Compound & Space group & Case & Method & Remark & Result \\
\hline
Sn7Mg12Sr2 & P-3 & - & DFT-r2SCAN & has imaginary modes & frequency of the most unstable phonon mode -33 cm^-1 \\
EuKSiS4 & P2_1 & for T = 300 K & DFT-r2SCAN & - & grain-interior phonon thermal conductivity parallel to a at 100 nm grain size 0.81 W/(m K); lattice thermal conductivity along the b axis within a single 100 nm grain 0.64 W/(m K); κL along c in a single 100 nm grain 0.37 W/(m K) \\
AlGeP & P3m1 & at 300 K & DFT-r2SCAN & - & phonon thermal conductivity along the a axis 55 W/(m K); κ_lat (b axis) 55 W/(m K); κph ∥ c 31 W/(m K) \\
Ti2CeO6 & C2/c & hole transport & r²SCAN + SOC & - & largest ratio of power factor to scattering time at 300 K 14 ×10¹⁰ W/(m K² s); largest ratio of power factor to scattering time at 600 K 24 ×10¹⁰ W/(m K² s); largest ratio of power factor to scattering time at 900 K 26 ×10¹⁰ W/(m K² s) \\
HfZnBa2S5 & Cmc2_1 & n-type conduction & HSE06 + SOC & - & largest ratio of power factor to scattering time at 300 K 5.9 ×10¹⁰ W/(m K² s); largest ratio of power factor to scattering time at 600 K 14 ×10¹⁰ W/(m K² s); largest ratio of power factor to scattering time at 900 K 21 ×10¹⁰ W/(m K² s) \\
Ge3AsP2 & C2/m & - & r²SCAN+rVV10 & - & ΔE_hull 1 meV per atom; cohesive energy 3.75 eV per atom; density 4.41 g/cm^3 \\
SnIn2MgO6 & R3 & - & DFT-r2SCAN & - & rms thermal displacement of O atoms parallel to c at 298 K 0.077 angstrom; √⟨u_⊥c²⟩ of O at 298 K 0.071 angstrom \\
zinc orthotitanate & Imma & - & r²SCAN + SOC & - & Seebeck coefficient α at 900 K without doping -182 uV/K \\
AuRhS2 & R-3m & holes & r²SCAN + SOC & The undoped crystal's own electrons and holes change the coefficient by 10 μV/K or more up to 10¹⁸ per cm³ at 600 K and up to 10¹⁹ at 900 K, and the second set's often at heavier doping and lower temperature too. Those values, of which some even have their sign reversed, hang on the gap, and on giving electrons and holes the same relaxation time. r2SCAN usually makes a gap too narrow. HSE06 gives these bands a gap of 1.53 eV & Seebeck coefficient at 900 K and a carrier concentration of 1e+18 cm⁻³ -142 uV/K; Seebeck coefficient at 900 K and a carrier concentration of 1e+19 cm⁻³ 488 uV/K; Seebeck coefficient at 900 K and a carrier concentration of 1e+20 cm⁻³ 391 uV/K; Seebeck coefficient at 900 K and a carrier concentration of 1e+21 cm⁻³ 197 uV/K \\
cubic cesium tin chloride & - & n-type conduction & HSE06 + SOC & - & largest ratio of power factor to scattering time at 300 K 3.3 ×10¹⁰ W/(m K² s); largest ratio of power factor to scattering time at 600 K 15 ×10¹⁰ W/(m K² s); largest ratio of power factor to scattering time at 900 K 35 ×10¹⁰ W/(m K² s) \\
Ag2BaO4 & I4_1/a & - & r²SCAN + SOC & The undoped crystal's own electrons and holes change the coefficient by 10 μV/K or more up to 10¹⁹ per cm³ at 900 K, and the second set's often at heavier doping and lower temperature too. Those values hang on the gap, and on giving electrons and holes the same relaxation time. r2SCAN usually makes a gap too narrow. HSE06 gives these bands a gap of 2.45 eV; The holes are so heavy that they may hop rather than move in bands, which the calculation assumes & undoped Seebeck coefficient α at 600 K (scattering rate ∝ DOS) -159 uV/K; undoped Seebeck coefficient α at 900 K (scattering rate ∝ DOS) -245 uV/K \\
Nb4N5 & I4/m & - & DFT-r2SCAN & - & Drude plasma energy 5.0 eV; root-mean-square Fermi velocity 0.76 ×10⁶ m/s; ħω_ln 6.5 meV; Allen–Dynes root-mean-square phonon frequency ω2 21 meV; product λ⟨ω²⟩ of electron-phonon coupling strength and mean-square phonon energy 990 meV²; energy below which phonons contribute 50% of the EPC constant λ 7.3 meV \\